DFT results

At the LAK on r2SCAN geometries level, a Ga atom (bonded to 4 O; 3.31 Å from the defect) at an O vacancy holding one H (charge -1; as H on metal; the missing O was bonded to 2 Ga and 1 Zn; nearest metals Ga at 1.2 Å, Ga at 1.7 Å, Zn at 2.7 Å, Ga at 3.5 Å and Zn at 3.6 Å) in amorphous Ga-Zn mixed oxide with a molar Ga-to-Zn ratio of 1:1 (remark: such values missed their lab check; a learned potential made the glass; metals trap two of the electrons; the sign means little, as η is near 1) shows a quadrupole coupling C_Q of ⁷¹Ga of -14.0 MHz.

According to LAK on r2SCAN geometries, a Ga atom (neighbours O at 1.83, 1.83 and 1.94 Å; H at 1.55 Å; nearest metal Zn at 2.78 Å; 1.55 Å from the defect) at interstitial H (charge -1; as H on metal; nearest metals Ga at 1.6 Å, Zn at 2.3 Å, Zn at 2.4 Å, Ga at 2.7 Å and Zn at 3.1 Å) in amorphous In-Ga-Zn oxide (In:Ga:Zn = 1:3:2) (remark: such values missed their lab check; a learned potential made the glass; usually not the lowest form at this charge) has a quadrupole coupling C_Q of ⁷¹Ga of 22.9 MHz and a field-gradient asymmetry η of 0.65.